## m-ZrO2(-111) hydroxylated with 4.5 bridging OH nm⁻², pyridine adsorbed, in-plane cell area 1.33 nm²
r2SCAN+rVV10 results
remark: includes a rearrangement of the surface
shortest adsorbate–surface N–Zr distance (N of the adsorbate, Zr of the surface): 2.48 angstrom
net charge of the adsorbed molecule by Bader charge analysis: 0.06 e